{"formula": "orthorhombic Si4Ti2VZr", "sg": "Pmm2, no. 25", "case": "under 8 GPa pressure", "xc": "r²SCAN", "mean atomic volume [Å3/atom]": 14.5}
{"formula": "tetragonal BiLi2O6Sb", "sg": "P4/m, no. 83", "xc": "GGA-PBE", "mean atomic volume [Å3/atom]": 12.5}
{"formula": "trigonal Ga3InTe4", "sg": "P3m1, no. 156", "case": "+0.8% isotropic strain within the (0001) plane", "xc": "PET-OMAD-S+D3(BJ) (machine-learned potential)", "mean atomic volume [Å3/atom]": 29.3}
{"formula": "PtPdZn2", "sg": "Pmmm", "case": "+1% biaxial strain in the (001) plane", "xc": "PET-OMAD-S (machine-learned potential)", "mean atomic volume [Å3/atom]": 14.0}